Crystal & Case & Theory & Remark & Si 2p core-level shift (CLS) referenced to the same atom in the defect-free cell [eV] & Si 2p core-level shift in the initial-state approximation, with respect to the same atom in the absence of the defect [eV] & Final-state component of the Si 2p CLS vs. the same atom in the defect-free cell [eV] \\
\hline
nitrided SiO2 on Si(001) & Si atom (bonded to 1 O at 1.68 Å and 2 Si at 2.40 Å; 2.5 Å from the defect's centre; 1.3 Å into the Si from the interface) at a regular Si-Si bond with added F (charge -1; 1.2 Å into the Si from the interface) in a stack & PBEsol ΔSCF on HSE06 geometries & atoms' shifts narrowly missed their lab check; one small model of the interface; atoms move off their sites; the frozen core made Si's shifts 12% too large in test molecules & -0.97 & -0.86 & -0.11 \\